A Hf–Mg defect pair (HfSi–MgSi) in beta-Si3N4 (P63/m) (net spin 0 μB at charge 0 and 1 μB at charge -1) was studied in HSE06 (remark: such values missed their lab check), where its lattice relaxation energy in charge state -1, starting from the relaxed structure of charge state 0 equals 3.47 eV.
Substitutional Co on the Si site (CoSi) in 3C-SiC (F-43m) (3C polytype, charge -1, spin 2, about D2d symmetry, nucleus: C with 3 Si at 1.85 Å and 1 Co at 1.99 Å, 1.99 Å from the atom with the most spin, mean of 4 alike) was studied in HSE06, where its A_iso(¹³C) equals 8.88 MHz, its ¹³C anisotropic hyperfine parameter b (A∥ = a + 2b) equals 4.02 MHz, its Voronoi atomic spin population ρ equals 0.179 electrons, its integrated s spin density inside the atomic PAW sphere equals 0.007 electrons and its spin-up minus spin-down p occupation in the atom's PAW sphere equals 0.085 electrons.
Within G0W0@ωB97X-D3(BJ)//ωB97X-D3(BJ), gaseous ZnEt(SMe) (name: ethyl(methanethiolato)zinc) (remark: not checked against measurements) is found to have a binding energy of occupied level 8 counted down from the HOMO, degenerate levels counted once of 14.8 eV, a binding energy of occupied level 9 counted down from the HOMO, degenerate levels counted once of 14.9 eV, a binding energy of occupied level 10 counted down from the HOMO, degenerate levels counted once of 16.9 eV, a binding energy of occupied level 11 counted down from the HOMO, degenerate levels counted once of 17.0 eV, a binding energy of occupied level 12 counted down from the HOMO, degenerate levels counted once of 19.9 eV and a binding energy of occupied level 13 counted down from the HOMO, degenerate levels counted once of 20.1 eV.
gaseous GaCl3(C2H4) (name: trichloro(ethylene)gallium) was studied in G0W0@ωB97X-D3(BJ)//ωB97X-D3(BJ) (remark: not checked against measurements), where its binding energy of occupied level 14 counted down from the HOMO, degenerate levels counted once equals 27.8 eV.
Ga on Hf's site near the interface of amorphous HfO2 on amorphous InGaZnO4 (0.6 Å into the amorphous HfO2 from interface 2, at a site bonded to 8 O, Fermi level at the VBM of amorphous InGaZnO4, against α-Ga and hcp Hf) was studied in r2SCAN (remark: one site in one model; not checked against measurements), where its formation energy for a defect charge of +1 equals 6.63 eV, its formation energy for a defect charge of 0 equals 7.24 eV and its formation energy for a defect charge of -1 equals 7.97 eV.
Within r²SCAN+rVV10, single Ta atom on suspended 1H-MoS2 monolayer with a nearest opposite-face pair of S vacancies at 6% biaxial tension (at the transition state for passing through) is found to have an absolute out-of-plane displacement from the sheet mid-plane of 0.00 angstrom, a Bader charge on the Ta atom of 0.76 e, a Hirshfeld atomic spin moment, Ta of 0.02 Bohr magnetons, a net spin magnetization of 1 Bohr magnetons, a shortest Ta–Mo distance d_min of 2.35 angstrom and a shortest Ta–S distance d_min of 2.79 angstrom.
An ordered monolayer of the alkyne C8H6 (R-C≡CH → RCC* + ½ H2, R = phenyl) on bare Pt(111) (4.28 molecules per nm², 2 per cell) was studied in optB88-vdW on rev-vdW-DF2 geometries (remark: not checked against measurements), where its energy change per molecule on reaction of the gas with the uncoated surface (negative if energy is released) equals -1.55 eV.
Within ωB97M-V/C-PCM//B3LYP-D4, aqueous-phase Si–Cl bond breaking induced by the HF2⁻ ion in Si(SiH3)3–Cl (model cluster for halogen-etched silicon) (no further explicit waters, etchant at 1 mol/L, associative path) (remark: this method missed its lab check; no saddle was found, so a constrained structure stands in for it; with so few waters the separated reactants lie too high, so the etchant seems too reactive) is found to have a Gibbs free energy of TS2 (Si–Cl bond cleavage) relative to the separated reactants at 25 °C of -28.4 kJ/mol.